| Compound | Case | Functional | Remark | C_Q(¹⁷O) [MHz] |
|---|---|---|---|---|
| amorphous InGaZnO4 (cooled at 270 K/ps) | O atom (bonded to 2 Ga and 1 Zn; 2.95 Å from the defect) at an O vacancy holding one H (charge +1; as H on metal; the missing O was bonded to 2 In, 1 Ga and 1 Zn; nearest metals In at 2.0 Å, Zn at 2.2 Å, In at 2.8 Å, Ga at 3.3 Å and Ga at 3.5 Å) | LAK on r²SCAN geometries | such values missed their lab check; a learned potential made the glass; includes a lasting rearrangement of the glass | 4.86 |